[HISS] TiMn2S6, sheet: calculated maximum gap around the Fermi energy = 0.870 eV, calculated occupied-unoccupied gap = 0.870 eV, highest spin moment of any atom = 3.570 Bohr magnetons
[SOGGA] Ni5Fe [P4/mmm, #123], (110) slab, 10.4 Å thick: total magnetic moment per atom = 1.01 μB per atom
[DFT-PBEsol] Rh5Fe4Mg [P4/mmm, #123], (110) slab, 6.3 Å thick: surface formation energy = 2.17 J m-2
[DFT (r2SCAN)] AlSr3O [Pm-3m, #221]: polycrystalline Poisson's ratio ν (Hill average) = 0.282, polycrystalline longitudinal sound velocity = 4.441 km/s, aggregate shear-wave velocity V_S = 2.449 km/s, θ_D from the mean sound velocity = 268.9 K
[vdW-DF3-opt2] Ni2Sc2Si [C2/c, #15], (010) slab, 5.0 Å thick (remark: doubtful: it includes the strain energy of another functional's geometry): surface formation energy = 1.90 J m-2
[r2SCAN+SOC] La4CaSe5 [I4/m, #87], neutral carbon interstitial (C_{i}), 30 atoms per supercell: electronic DOS in a window of about ±0.4 eV centered on the Fermi energy = 0.416 states/eV per atom
[DFT (r2SCAN)] Al6CuRh5 [Immm, #71], (001) slab, 12.8 Å thick: electronic DOS in a window of about ±0.2 eV centered on the Fermi energy = 0.356 states/eV per atom
[rMS-RPBEl] ordered In0.75Al0.25P0.75As0.25 [R3m, #160], neutral missing phosphorus atom (VP) (site 5 of 6), 48 atoms per supercell (remark: doubtful: the moment doesn't fit the electron count, so bands are partly filled on this k-mesh): net μ_spin per cell = 0.875 Bohr magnetons, highest spin moment of any atom = 0.107 Bohr magnetons
[PET-OMAD-S (machine-learned potential)] In2SrBa2As4 [C2/m, #12], (010) slab, 4.3 Å thick: surface formation energy = 0.57 J m-2
[r2SCAN+SOC] D024 TiPt3 [P63/mmc], Mg substituting for Ti (site 2 of 2), 1 in 12: substitution energy E_sub = 0.44 eV
[DFT-PBEsol] SnRa2 [Fm-3m, #225], (311) slab, 10.2 Å thick: calculated band gap E_g = 0.00 eV
[hybrid DFT (HSE06)] In2TaTi3 [P4/mmm, #123], vanadium atom occupying a tantalum lattice site, 1-in-4 replacement: electronic DOS in a window of about ±0.4 eV centered on the Fermi energy = 0.490 states/eV per atom
[MS0] ScHf3Pt2 [Pmc21], (110) surface, 7.9 Å film: E_vac − E_F = 3.28 eV
[DFT (r2SCAN)] Ge4Si3 [I-4m2, #119], neutral missing silicon atom (VSi) (site 1 of 3), 70 atoms per supercell: mean radial displacement of the defect's first coordination shell (positive outward) = -0.244 Å, displacement d_max of the most displaced host atom = 0.342 Å
[vdW-DF3-opt1] Ga5In2P4As3 [Cm, #8], neutral missing gallium atom (VGa) (site 4 of 5), 28 atoms per supercell, pure elements as reference (remark: doubtful: it includes the strain energy of another functional's geometry): ΔE_f = 3.67 eV
[DFT (r2SCAN)] InCu2Y2 [C2/m, #12]: electronic DOS in a window of about ±0.4 eV centered on the Fermi energy = 0.673 states/eV per atom
[hybrid DFT (HSE06)] Ga3RuCa2 [P6_3/mmc, #194], (10-10) slab, 9.5 Å thick: electronic DOS in a window of about ±0.2 eV centered on the Fermi energy = 0.448 states/eV per atom
[DFT (r2SCAN)] Cu8Pt2Rh [C2/m, #12], neutral carbon interstitial (C_{i}), 33 atoms per supercell: electronic DOS in a window of about ±0.4 eV centered on the Fermi energy = 0.444 states/eV per atom
[DFT-PBEsol] Ru5PdGa6 [C2/m], Zn substituting for Ga (next to 6 Ga, 1 Pd and 7 Ru), 1 in 12: substitution energy E_sub = 0.77 eV
[hybrid DFT (HSE06)] CuZr6Te2 [P31m, #157], sulfur atom occupying a tellurium lattice site (STe), 1-in-12 replacement: electronic DOS in a window of about ±0.4 eV centered on the Fermi energy = 0.461 states/eV per atom
[DFT (r2SCAN)] TiZnGa [P-6m2], neutral Ga-on-Zn antisite, 36-atom cell, from the pure elements: ΔE_f = -0.11 eV
[r2SCAN+D3(BJ)] Ti5RbSe8 [C2/m, #12], neutral missing selenium atom (VSe) (site 3 of 4), 28 atoms per supercell: electronic DOS in a window of about ±0.4 eV centered on the Fermi energy = 0.670 states/eV per atom
[DFT (r2SCAN)] MAX-phase GaTa2C, palladium atom occupying a tantalum lattice site (PdTa), 1-in-16 replacement: substitution energy E_sub = 2.13 eV
[DFT (r2SCAN)] CsRbCdHgSb2 [P3m1], In substituting for Hg, 1 in 4: cell parameter a = 4.891 Å, lattice parameter c = 11.45 Å, doped-site bond distance d_avg, averaged over the 3 nearest neighbours = 2.873 Å, per-atom volume change ΔV/V_0 = 1.117 %